| compound | space group | system | functional | remark | result |
|---|---|---|---|---|---|
| O-vacancy defect near the interface of an amorphous Al₂O₃ film on amorphous InGaZn₄O₇ | - | 2.2 Å into the amorphous InGaZn4O7 from interface 1, total charge +2, reaction: H in the O vacancy + H on a nearby anion → the vacancy + H2 | HSE06 | one path at one site in one model; not checked against measurements | reverse activation energy 0.32 eV |
| Os₂LuSi₂ | I4/mmm | orientation-averaged, single crystal, diffuse surface scattering (p = 0) | r²SCAN+SOC + a Boltzmann size-effect model | not checked against measurements; its bulk resistivity comes from a calculation that missed its lab check | 295 K resistivity of a square nanowire, 5 nm × 5 nm cross-section 50.3 μΩ·cm; 295 K resistivity of a square nanowire, 10 nm × 10 nm cross-section 37.4 μΩ·cm; 295 K resistivity of a square nanowire, 20 nm × 20 nm cross-section 31.1 μΩ·cm; 295 K resistivity of a square nanowire, 50 nm × 50 nm cross-section 27.6 μΩ·cm |
| amorphous InGaZnO4 (cooled at 270 K/ps) | - | In atom (bonded to 5 O and 1 H; to 6 O without the defect; 2.13 Å from the defect) at an O vacancy holding one H (charge +1; as H on metal; the missing O was bonded to 1 In, 1 Ga and 1 Zn; nearest metals Ga at 1.8 Å, Zn at 1.9 Å, In at 2.2 Å, Zn at 3.2 Å and Ga at 3.2 Å) | HSE06 on r²SCAN geometries | such values missed their lab check, which had only other elements; a learned potential made the glass | ¹¹⁵In NMR quadrupolar coupling parameter C_Q 215 MHz |
| NbAl₃ (niobium trialuminide) | I4/mmm | (110) surface plane, outer planes as cut: Al2/AlNb/Al2/AlNb at depths of 0.0/1.4/2.7/4.1 Å, axes: 3.8 × 3.8 × 8.6 Å | rev-vdW-DF2 | not checked against measurements | work function 4.06 eV |
| amorphous In-Ga-Zn-O (In:Ga:Zn = 1:1:4) | - | O atom (bonded to 1 In and 2 Zn; 2.75 Å from the defect) at interstitial H (charge +1; as a hydroxyl; nearest metals Ga at 2.5 Å, Zn at 2.5 Å, Zn at 2.6 Å, Zn at 2.7 Å and In at 2.8 Å) | HSE06 on r²SCAN geometries | such values missed their lab check; a learned potential made the glass | ¹⁷O NMR quadrupolar coupling parameter C_Q 4.91 MHz |
| Σ35 (513)[11-2] symmetric tilt grain boundary in fcc Al | - | - | PBEsol + Landauer transport | the same calculation in r2SCAN missed its lab check | resistance-area product 0.313 fΩ m²; mean probability of electron backscattering at the interface 31.7 %; Landauer conductance per unit cross-sectional area 1.012 ×10¹⁵ S/m² |
| a-Ga₂O₃ | - | O atom (neighbours Ga at 1.85 Å (which has 4 O), Ga at 1.89 Å (4 O), Ga at 1.96 Å (5 O); 3.46 Å from the defect) at an O vacancy holding one H (charge 0; as H on metal; the missing O was bonded to 3 Ga; nearest metals Ga at 1.6 Å, Ga at 2.0 Å, Ga at 2.1 Å, Ga at 3.3 Å and Ga at 3.4 Å) | LAK on r²SCAN geometries | not checked against measurements; a learned potential made the glass; this form is never the stable one in HSE06 | one-third of the trace of the ¹⁷O hyperfine tensor -57.4 MHz; principal ¹⁷O hyperfine coupling constant of smallest magnitude -49.9 MHz; principal value of A(¹⁷O) with the second-largest magnitude -50.2 MHz; principal value of A(¹⁷O) with the largest magnitude -72.1 MHz |
| cation-deficient wurtzite ZnO with 2.08% of cation sites vacant to compensate Ti on 2.08% of cation sites | - | 0 GPa, Zn₄₆TiO₄₈ quasirandom supercell, single configuration | HSE06 | the same calculation in r2SCAN+rVV10 missed its lab check | ε_xx^∞ (x ⊥ c) 3.70; electronic contribution-only relative permittivity ε_∞,33, 3 ∥ c 3.75 |
| Si(100)-(2×1) with coadsorbed OH and H (one pair per dimer, all OH along one edge of the dimer row) | - | band of the Si-O stretch of OH bonded to Hf and Si (one mode per cell) at the reacting site after the step O-H* + HfCl4 → O-HfCl3* + HCl, A_cell = 1.2 nm² | r²SCAN+rVV10 | the product may have lower forms | harmonic vibrational frequency 721 cm⁻¹; harmonic band position after H → D exchange 709 cm⁻¹ |
| aqueous conversion of [Ni(SO3)(H2O)5] (octahedral, triplet, ligand bound by 1 O) to [Ni(SO3)(H2O)4] (octahedral, triplet, ligand bound by 2 O) | - | balanced by liquid water; ligand, in any protonation state: sulfite | r²SCAN-D4/SMD//B3LYP-D4 with no outer waters | not checked against measurements | standard Gibbs energy change (ΔG°, 25 °C) 8.5 kJ mol⁻¹ |
| single In dopant replacing a host atom 4.6 Å under the Ta(110) surface | - | - | rev-vdW-DF2 | - | z(In) − z(top atoms of clean surface) -4.55 angstrom; deviation of the indium atom from the regular lattice position 0.03 angstrom; distance from the indium atom to its nearest tantalum neighbor 2.94 angstrom; q_Bader(In) -0.55 e; max. host atom displacement 0.13 angstrom |
| metathesis reaction HfCl₄(g) + SiH₃N(CH₃)₂(g) → Hf(N(CH₃)₂)Cl₃(g) + SiH₃Cl(g) | - | - | transition-state theory with Eckart tunneling on r²SCAN-D4//ωB97X-D3(BJ) | not checked against measurements | decadic logarithm of the reaction rate constant in cm³ per molecule per second at 100 °C in the high-pressure limit -19.6; decadic logarithm of the reaction rate constant in cm³ per molecule per second at 200 °C in the high-pressure limit -18.7; decadic logarithm of the reaction rate constant in cm³ per molecule per second at 300 °C in the high-pressure limit -18.1; decadic logarithm of the reaction rate constant in cm³ per molecule per second at 400 °C in the high-pressure limit -17.6 |
| zinc-blende GaP | F-43m | Ta on Ga's site | G₀W₀@r²SCAN + r²SCAN relaxation energies | spin-orbit coupling matters here, and is left out; less sure for a partly filled d or f shell; not converged with the cell's size; not checked against measurements | ε(+2/+1) − E_v 0.48 eV |
| gas-phase reaction AlEt3(PH3) → AlEt3 + PH3 | - | - | PBE0-D3(BJ) | - | reactant Al-P distance to the leaving group 2.585 angstrom; Wiberg-Mayer bond order to the leaving group (total) 0.47; relaxed force constant of the bond that breaks 43 N/m; atoms-in-molecules (AIM) charge on the leaving ligand in the reactant 0.03 e; D_e (frozen fragment geometries) 74 kJ mol⁻¹ |
| amorphous In-Ga-Zn oxide (In:Ga:Zn = 2:1:3) | - | Zn atom (bonded to 4 O at 1.92 to 2.04 Å), defect-free, quenched sample 2 | r²SCAN with semicore states | such values missed their lab check; a learned potential made the glass | QCC C_Q for Zn-67 15.8 MHz |
| Cu on the Sc sublattice at the Σ5 (310)[001] symmetric tilt GB of Cu3Au-type Al₃Sc | - | most energetically favourable site, 1 impurity atom per 1.06 nm² | r2SCAN | - | nearest Al neighbor distance of the Cu solute 2.47 angstrom; nearest Sc neighbor distance of the Cu solute 2.84 angstrom; Voronoi cell volume of the Cu solute 16.1 Å^3 |
| amorphous In-Ga-Zn oxide (In:Ga:Zn = 2:1:1) | - | O atom (bonded to 2 Ga and 1 Zn; 3.44 Å from the defect) at interstitial H (charge +1; as a hydroxyl; nearest metals Zn at 2.3 Å, Zn at 2.3 Å, In at 2.6 Å, Ga at 2.8 Å and In at 3.0 Å) | r2SCAN | not checked against measurements; a learned potential made the glass; without the cell's charged background, about 0.2 eV higher per unit of positive charge; with the core hole its sign may differ | initial-state oxygen 1s core-electron binding energy minus its mean value in the film without defects 0.08 eV; O 1s binding energy shift in the initial-state approximation, relative to the same atom without the defect 0.04 eV |
| the aqueous oxidation of the Ge-Ge bond of Ge(SiH3)2(OH)-GeH3 (a cluster model of SiGe) by HO2⁻ | - | 3 further explicit waters, etchant at 1 mol/L, one-step oxidation | r²SCAN-D4/SMD//B3LYP-D4 | this method missed its lab check | G(reactant complex) − G(separated reactants) at 25 °C 1.9 kJ mol⁻¹; Gibbs energy of the transition state relative to the separated reactants (2 Ge-O bonds form, Ge-Ge breaks, O-O breaks and H transfer, 25 °C) 36.2 kJ/mol; G_rel of the product complex (25 °C, reference: infinitely separated reactants) -345.8 kJ mol⁻¹ |
| aqueous half-reaction [VO(OH)2(H2O)2] + H2O + H⁺ + e⁻ ⇌ [V(OH)3(H2O)3] | - | - | r²SCAN-D4/SMD//B3LYP-D4 with 12 explicit outer waters | the method's mean absolute error on like measurements is 0.30 V | E⁰ vs. standard hydrogen electrode -0.02 V |
| the gas-phase insertion In(CH3)3 + SiH2 → In(SiH2CH3)(CH3)2 | - | - | ωB97X-D3(BJ) | - | entropy of reaction at 298 K and 1 bar -145.2 J/(mol K); ΔZPE of reaction 18.3 kJ mol⁻¹ |
| initially bare bixbyite In2O3(111), after adsorbing 10.1 H per nm² | - | 1.78 nm² cell | RPBE//r²SCAN+rVV10 | a rebuilt layer, which a real surface needn't reach; electrons probably enter the slab's conduction band, so it's sensitive to the cell and method | surface-modification-induced change in vacuum level relative to the electrostatic potential at the slab center -1.13 eV |
| P42/nmc-phase Hf₀.₅Zr₀.₅O₂ with 3.12% O-site vacancies left uncompensated | - | in-plane cell vectors of the polar phase's (111) plane scaled by 0% biaxial strain, own orientation of lowest energy, one special quasi-random Hf₁₆Zr₁₆O₆₂ cell | PBEsol | not checked against measurements | mean high-frequency relative permittivity 5.89 |
| gas-phase dissociation PMe2(OtBu) → PMe2 + OtBu | - | - | r²SCAN-D4//ωB97X-D3(BJ) | not checked against measurements | BDE at 0 K 3.37 eV |
| single Li atom on free-standing graphene with a V_C monovacancy, 4% biaxial tensile strain | - | - | rev-vdW-DF2 on r²SCAN+rVV10 geometries | not checked against measurements | activation energy for penetration of the sheet from the site where it lands 1.74 eV |